Al solute diffusion along the fcc-Cu Σ7 (321)/[-111] symmetric tilt GB was studied in r²SCAN (remark: this method missed its lab check), where its migration energy of the Al–vacancy pair on Cu sites along [-111] equals 0.80 eV, its migration energy of the Al–vacancy pair on Cu sites along [1-45] equals 0.80 eV, its Al interstitial(cy) migration barrier along [-111] equals 0.96 eV and its Al interstitial(cy) migration barrier along [1-45] equals 0.96 eV.